{"compound": "Cu7 Mn11 O24", "space_group": "P1, No. 1", "method": "DFT-r2SCAN", "incompressibility [GPa]": 171}
{"compound": "Ca2 Pb1 Sn1 Te4", "space_group": "P4/mmm, No. 123", "method": "r²SCAN+rVV10", "incompressibility [GPa]": 44}
{"compound": "Ga1 O4 Sc1 Zn1", "space_group": "C2/m, No. 12", "method": "r²SCAN+rVV10", "incompressibility [GPa]": 179}
{"compound": "C4 N1 Ti5", "space_group": "R-3m, No. 166", "method": "DFT-r2SCAN", "incompressibility [GPa]": 269}